Within r²SCAN, Ti6IrSb (Pm-3) is found to have a magnetic moment of 0.00 μB/atom.

Within r²SCAN, Nb2BiYO8 (C2, monoclinic) is found to have a magnetic moment of 0.00 μB/atom.

Sn3O4 (Pnma, orthorhombic) was studied in r²SCAN, where its magnetic moment equals 0.00 μB/atom.

Within r²SCAN, Ni2LiO4 (P2/m, monoclinic) (remark: the magnetic order is undecided) is found to have a magnetic moment of 0.14 μB/atom.

Within r²SCAN, AgCsBr2 (Cmcm, orthorhombic) is found to have a magnetic moment of 0.00 μB/atom.

AuCaCl3 (P2/m, monoclinic) was studied in PBE0, where its magnetic moment equals 0.00 μB/atom.

Within r²SCAN, PdSr2 (Pnma, orthorhombic) is found to have a magnetic moment of 0.00 μB/atom.

SrCu2GeS4 (P3221) was studied in HSE06, where its magnetic moment equals 0.00 μB/atom.

Within r²SCAN, C14 YOs2 (P63/mmc) is found to have a magnetic moment of 0.00 μB/atom.

Within r²SCAN, Tl8B2Se6BrCl (Cm, monoclinic) is found to have a magnetic moment of 0.00 μB/atom.

Within GGA-PBEsol, Ga2ZrMg (P4/mmm, tetragonal) is found to have a magnetic moment of 0.00 μB/atom.

Within HSE06, MoSrBa2O6 (Fm-3m, cubic) is found to have a magnetic moment of 0.00 μB/atom.